Calculated properties

formula, symmetry, theory, remark, result
Mg₅Al₆O₁₄, "P1̄, triclinic", r2SCAN, -, energy relative to competing phases 34 meV per atom; atomization energy per atom 5.97 eV per atom
MnAl₃Sb₃Se, "R3m, rhombohedral", HSE06, -, energy relative to competing phases 26 meV per atom
Ba₃Al₆Si₂O₁₆, "C2, monoclinic", r2SCAN, -, energy relative to competing phases 40 meV per atom
Ba₂Re₂O₉, "Pnma, orthorhombic", r2SCAN, -, energy relative to competing phases -14 meV per atom
HfB₂O₅, "P1, triclinic", r2SCAN, -, energy relative to competing phases 89 meV per atom
Ti₃Nb₂C₃N₂, "R3̄m, rhombohedral", r2SCAN, -, energy relative to competing phases 26 meV per atom; DOS at the Fermi level 0.35 per eV per atom
BaPb₂Co₃Ge₃O₁₂, "P6₃, hexagonal", r2SCAN+U, with spin-orbit coupling, energy relative to competing phases 34 meV per atom
NaCaTiTaO₆, "Pc, monoclinic", r2SCAN, -, energy relative to competing phases 12 meV per atom